compound  symmetry  system  method  result
PtS$_2$Cl$_2$  C2/m  ε_[010] = +0.8%, uniaxial  vdW-DF-cx  calculated minimum vertical band gap 0.882 eV
ScSbTi$_4$O$_{11}$  Cm  -  HSE06  calculated minimum vertical band gap 3.143 eV
BaPdO$_3$  P6$_3$mc  -  vdW-DF-C09  enthalpy of formation -1.87 eV atom⁻¹
GdVO$_4$  P2/c  lattice fixed to that of GdTaO$_4$  r²SCAN  highest spin magnetic moment among all atomic sites 6.940 μB